First-principles data

1. CuIn [Pm-3m]: DFT (LDA) (remark: doubtful: it includes the strain energy of another functional's geometry) E_f 0.14 eV per atom
2. hexagonal HgNb₂ [P6₃/mmc, hexagonal]: MACE-MPA-0 (machine-learned potential) (remark: without LO-TO splitting) highest optical phonon frequency at Γ 174 cm-1